Cu6Zn7Al4Se8S8 (P1, No. 1) was studied in r2SCAN, where its cell volume per atom equals 20.1 Å3/atom.

Al2Si2O7 (P2_1/c, No. 14) was studied in r2SCAN, where its cell volume per atom equals 9.4 Å3/atom.

Ni14RuZn5N4 (P4/m, No. 83) was studied in r2SCAN, where its cell volume per atom equals 10.6 Å3/atom.

Within r2SCAN+rVV10, EuInCl3 (Cmcm) is found to have a cell volume per atom of 29.5 Å3/atom.

Within SCAN, Na2BiNbO6 (R3, No. 146) is found to have a cell volume per atom of 13.4 Å3/atom.

Ra2Zr6N9 (P-31m, No. 162) was studied in r2SCAN, where its cell volume per atom equals 15.5 Å3/atom.

Within r2SCAN+rVV10, Sc5SiSe5 (C2/m) is found to have a cell volume per atom of 21.7 Å3/atom.

Within r2SCAN, Th2O2S (P-3m1, No. 164) is found to have a cell volume per atom of 18.2 Å3/atom.

LaRuGaN (P4/nmm) was studied in PBEsol, where its cell volume per atom equals 16.7 Å3/atom.

Within r2SCAN+D4, AgPt4Te4 (P-3m1, No. 164) is found to have a cell volume per atom of 22.3 Å3/atom.

Mg2MoB4 (R-3m, No. 166) was studied in LDA, where its cell volume per atom equals 10.4 Å3/atom.

Within r2SCAN, AcNi2As2 (Imm2, No. 44) is found to have a cell volume per atom of 19.1 Å3/atom.

Within HSE06+D3, CsBe2Al2SbTe4 (P-42_1m, No. 113) is found to have a cell volume per atom of 27.7 Å3/atom.

GaAl2Sb3 (Pmn2_1, No. 31) was studied in r2SCAN+rVV10, where its cell volume per atom equals 28.9 Å3/atom.

Within r2SCAN, ZrAgIn (Pnma, No. 62) is found to have a cell volume per atom of 20.5 Å3/atom.

Y16InSi11 (P-4, No. 81) was studied in r2SCAN, where its cell volume per atom equals 24.7 Å3/atom.